Formula, Symmetry, Case, Theory, Remark, Result
Al3Ti, I4/mmm, "random distribution of Ti on the Al sublattice, D0₂₂ structure, 6.2 defects per 100 lattice sites, i.e. 8% of the Al sublattice, static lattice, directionally averaged", LDA + Kubo-Greenwood on PBEsol geometries, not checked against measurements, residual resistivity ρ0 141 μΩ cm; residual resistivity per unit defect concentration 23 μΩ cm per % of sites
otherwise hydrogen-terminated Si(110) surface, -, "gain peak (mostly the Si-H stretch of SiH3 bonded to Si) in the infrared difference spectrum (after less before, reacting groups only, field normal to the surface, 20 cm-1 line width) of the step Si2H6(g) → Si2H5* + H* (at two bonded surface atoms (bare Si and bare Si)), cell area 1.3 nm²", r2SCAN+rVV10, "not checked against measurements; this method's intensities are noisy on Si and Ge, and weak ones by twofold or more; the product may have lower forms", "integrated absorption intensity A gained per cell, as for one IR line of equal height 60 km/mol"
rutile TiO2, P42/mnm, "Mg replacing Ti, charge -1, spin 1/2, about Cs symmetry, nucleus: Ti with 6 O at 1.85 to 2.10 Å, 2.1 Å from the atom with the most spin", r2SCAN on HSE06 geometries, this charge is never the stable one; in a test radical the isotropic part was over 25% off the all-electron value, "⁴⁷Ti Fermi contact term a_iso 4.36 MHz; axial component of the ⁴⁷Ti hyperfine tensor, (A∥ − a_iso)/2 -0.25 MHz"
one Al adatom on free-standing monolayer 1H-MoS2 with a pore made by emptying the three S columns around one ring, -, at the top of the penetration barrier, r2SCAN+rVV10, -, out-of-plane distance from the center plane of the sheet 0.16 Å; Bader charge of Al 1.44 e; Hirshfeld spin moment of Al 0.06 μB; net spin moment 1 μB; shortest Al–Mo interatomic distance 2.34 Å; E_def of the sheet 2.00 eV
CH2C(ads) → CH2(ads) + C(ads) on Rh(111), -, -, rev-vdW-DF2, -, "length of the breaking C-C bond at the TS 1.95 Å; absolute value of the transition-state imaginary frequency, frozen slab 395 cm-1; net charge on the adsorbate at the saddle point (Bader partitioning) -0.47 e; zero-point energy contribution to the forward activation barrier -0.09 eV"
CH3C(CH2)CH3_ads on tungsten (110), -, -, detailed balance with unit sticking on r2SCAN+rVV10//rev-vdW-DF2, the same calculation in rev-vdW-DF2 missed its lab check on binding energies, "desorption rate constant at 200 °C, log10(k/s⁻¹) -3.9; desorption rate constant at 300 °C, log10(k/s⁻¹) -0.1; desorption rate constant at 400 °C, log10(k/s⁻¹) 2.5"
InGaZnO4, P2/m, "Mg–Si complex (Mg_Zn–Si_Ga), Ga and Zn ordered in rows, charge +1, C1 symmetry, local vibrational mode: the 2nd highest of 4", HSE06 at r2SCAN's lattice, "its lab check passed, but had no case like this", vibrational frequency in the harmonic approximation 854 cm-1
free pair of neutral aluminum and calcium atoms, -, "lowest-lying state found, measured from the free-atom dissociation limit", scalar-relativistic Hartree-Fock, not checked against measurements, pair interaction energy at an interatomic distance of 0.45 Å 860.6 eV; pair interaction energy at an interatomic distance of 0.5 Å 637.1 eV; pair interaction energy at an interatomic distance of 0.6 Å 376.6 eV; pair interaction energy at an interatomic distance of 0.7 Å 243.5 eV; pair interaction energy at an interatomic distance of 0.8 Å 167.7 eV; pair interaction energy at an interatomic distance of 0.9 Å 118.9 eV
atomic O adsorbed on α-cristobalite SiO2(101) with 4.9 NH2 per nm², -, "coverage 0.61 per nm², reacted: NOH2 (with NH2 from the surface, on Si)", HSE06-D3//r2SCAN+rVV10, "not checked against measurements; the surface is metastable, as it has a lower form; other products may be lower", "reaction energy for chemisorption from the gas, with reaction at the surface (negative = exothermic) -3.08 eV"
CoF2* → CoF* + F* on Co(0001), -, -, rev-vdW-DF2, this method puts whole depositions too far uphill, ΔrE for separately adsorbed species -0.02 eV
uncovered amorphous HfO2 surface, -, "reaction Hf* + 2 BBr3(g) → [2 B in Hf's place, with 2 Br adsorbed]* + HfBr4(g) at a top Hf atom (originally bonded to 5 O), 1.19 nm² surface cell", ωB97M-V//r2SCAN+rVV10, not checked against measurements; one patch of a glass that a learned potential made; the new atom lies far from the old one's site, ΔE of the conversion reaction -4.93 eV
bare Ru(0001) slab, -, "Ru atom (in C14H17Ru; bonded to 10 C) of the adsorbed product of the step Ru(EtCp)2 → C14H17Ru* + H* (Ru(EtCp)2 dissociates at a C-H bond of an ethyl's CH3), areal coverage of 0.99 per square nanometer", r2SCAN ΔSCF on r2SCAN+rVV10 geometries, not checked against measurements; the product may have lower forms; less sure for a transition metal in a compound, "initial-state part of the Ru 3d5/2 shift (relative to Ru bonded to 10 C in gaseous Ru(EtCp)2, after adding the adsorbate-free surface's work function) 2.23 eV"
gas-phase FeBr(CO)4 fragmentation yielding FeBr(CO)3 and CO, -, -, r2SCAN-D4//ωB97X-D3(BJ), not checked against measurements; a ground state's spin is unsure, bond dissociation energy (BDE) at 0 K 1.34 eV
3C-SiC, F-43m, "B–P complex (B_Si–P_Si), most stable geometry for each charge state", HSE06 hybrid DFT, not checked against measurements, "formation energy relative to the unstrained crystal at -1.5% hydrostatic volume strain, defect charge 0 -202 meV; formation energy relative to the unstrained crystal at +1.5% hydrostatic volume strain, defect charge 0 194 meV; E_f(ε) − E_f(0) for charge state q = 0, biaxial strain ε = -2% in the (001) plane, most favorable orientation -367 meV; E_f(ε) − E_f(0) for charge state q = 0, biaxial strain ε = +2% in the (001) plane, most favorable orientation 339 meV; change in defect formation energy at -1% strain under uniaxial stress along [110] for charge state 0, most favorable orientation -97 meV; change in defect formation energy at +1% strain under uniaxial stress along [110] for charge state 0, most favorable orientation 88 meV"
V_O near the interface of orthorhombic Hf0.5Zr0.5O2 with its (100) face on amorphous SiO2, -, "a-SiO2 side, 5.8 Å from interface 2, site with 2 Si nearest neighbors", HSE06 hybrid DFT, one site in one model; this method missed its lab check, "CTL (+2/0) relative to the o-Hf0.5Zr0.5O2 VBM 1.05 eV; transition level below conduction band of orthorhombic Hf0.5Zr0.5O2 (+2/0) 4.51 eV; thermodynamic charge-state transition energy (+2/0) measured from the valence band top of amorphous SiO2 1.64 eV; EC − Et (+2/0, a-SiO2) 5.83 eV"
the reaction Ti(CH3CH(CH3)OH)(CH3CH(CH3)O)3(NH)* → Ti(CH3CH(CH3)O)3(NH)* + CH3CH(CH3)OH* on N/Ti-terminated TiN(100), -, -, rev-vdW-DF2, this method missed its lab check, activation energy from the adsorbed reactant 0.42 eV
hydroxylated α-Al2O3 (0001) facet with bridge-bonded OH at a surface concentration of 15.3/nm², -, "O atom (in C10H14IrO4; bonded to C and Ir; O-C 1.28 Å, O-Ir 1.99 Å; one of 2 alike) of the adsorbed product of the step O-H* + Ir(acac)3 → O-Ir(acac)2* + Hacac, areal coverage of 0.73 per square nanometer", HSE06 ΔSCF on r2SCAN+rVV10 geometries, "its lab check passed, but had no case like this; the product may have lower forms", "O 1s binding energy (referenced to the vacuum level of the adsorbate-free surface, calibrated to one measured line) 536.39 eV; O 1s chemical shift referenced to the substrate's own O 1s line 2.23 eV"
"RuAl (110) surface, no adsorbates", -, "etch step XeF2(g) → F (on 2 Al) + XeF (on 1 Ru) (XeF2 breaking its Xe-F bond), 1.00 nm² surface cell", rev-vdW-DF2//r2SCAN+rVV10, not checked against measurements; its electronic state is in doubt; r2SCAN+rVV10's magnetism here may be an artefact, ΔE from the separated reactants to the product -2.85 eV
gaseous NFBr2, -, name: dibromofluoroamine, ωB97X-D3(BJ), -, Hirshfeld partial charge on nitrogen -0.03 e; Hirshfeld partial charge on fluorine -0.06 e; Hirshfeld partial charge on each bromine atom 0.05 e
Σ3 (771)/(113)[1-10] asymmetric tilt grain boundary in fcc Cu, -, -, RPBE, the same calculation in r2SCAN missed its lab check, σGB (grain boundary energy) 0.339 J m-2
dissociative electron attachment to gas-phase B2(OH)4 forming OH⁻ and HOBB(OH)2, -, parent molecule: tetrahydroxydiboron, B2GP-PLYP-D3(BJ)//ωB97X-D3(BJ), not checked against measurements, thermodynamic energy threshold E_thr at 0 K 4.52 eV
ZnO (space group P63mc) doped with 1.2×10²¹ cm⁻³ Si (2.78% of the Zn sublattice), -, "regularly spaced neutral dopants, constrained to the pristine r2SCAN cell, no SO coupling", r2SCAN meta-GGA, the same calculation in HSE06 missed its lab check, Burstein–Moss shift of the undoped host at the same electron concentration in the rigid-band approximation 1.891 eV; optical mass m_opt of the unperturbed host bands filled to the same electron concentration 0.566 m0; unscreened Drude plasma frequency of the pure host with equivalent rigid-band electron doping 2.39 eV
interstitial H at the coincidence interface of NiAl(110) with bcc Ta(110), -, "areal solute density 1/0.70 nm⁻², commensurate 2:3 surface cells, θ = 0°, ε(Ta) = 0.1%, 0.1%", r2SCAN meta-GGA, "not checked against measurements; an idealized interface, with no sites tried inside the Ta; the conductor would break within itself first", free-surface segregation energy from an interstitial site in bulk NiAl (negative if bound) (solute on the Ta fracture surface) -1.86 eV
PtSi, Pnma, "randomly placed interstitial O atoms, 12.0 per 100 lattice sites, atoms at rest, averaged over directions", r2SCAN + Kubo-Greenwood on PBEsol geometries, "not checked against measurements; the perfect host distorts too; part may come from the host's own distortion; the lattice partly rebuilt itself on relaxing; a cell changed shape, which a film might not allow; not fully relaxed", residual resistivity ρ0 284 μΩ cm; residual resistivity per unit defect concentration 24 μΩ cm per % of sites